{"formula": "Cd₂PCl", "case": "two-dimensional (2D) nanosheet, +2.4% uniaxial strain in its plane, at right angles to a shortest lattice vector, other dimensions held", "xc": "HSEsol", "calculated minimum vertical band gap [eV]": 0.679}